Ti4InAlN2 in Pmmn, (010) surface by DFT (r2SCAN) -> E_surf 2.1 J/m²
As4S6 in Fd-3m, (210) surface by r2SCAN+rVV10 -> E_surf 0.1 J/m²
CaNd3Ru4O12 in Pm, (021) surface by DFT (r2SCAN) -> E_surf 1.5 J/m²
Ba8Pt3Bi3 in R3, (21-31) surface by r2SCAN+rVV10 -> E_surf 0.6 J/m²
HgBe4Te5 in P-4m2, (001) surface by r2SCAN+rVV10 -> E_surf 0.4 J/m²
VMoO5 in P4/n, (001) surface by r2SCAN+rVV10 -> E_surf 0.4 J/m²
BaSrI4 in P212121, (201) surface by r2SCAN+rVV10 -> E_surf 0.3 J/m²
Sr3Pt2Cu in Pnma, (001) surface by DFT (r2SCAN) -> E_surf 0.7 J/m²
Ba5As3 in P63/mcm, (11-20) surface by r2SCAN+rVV10 -> E_surf 0.6 J/m²
Zr3Al in I4/mmm, (100) surface by DFT (r2SCAN) -> E_surf 1.7 J/m²
Na2S in Pnma, (100) surface by DFT (r2SCAN) -> E_surf 0.4 J/m²
Y2Si3 in Immm, (010) surface by r2SCAN+rVV10 -> E_surf 0.5 J/m²